Al3NAs2 (space group I-4m2, no. 119), +1.5% strain applied along the [110] axis by DFT-PBEsol => calculated Eg 0.28 eV
Al3Rh2Mn (space group P4/mmm, no. 123), ε_biax = +1.5% in the (001) plane, all other strains zero by LDA (VWN) => calculated Eg 0.00 eV
CuLaOS (space group P4/nmm, no. 129) by DFT-HSE06 => calculated Eg 2.98 eV; vs measured: band gap = 3.1 eV (298 K)
BeSe (space group P-3m1, no. 164) by B1WC => calculated Eg 3.82 eV; vs measured: BeSe (adamantine, F-43m): band gap = 4.3 eV (300 K)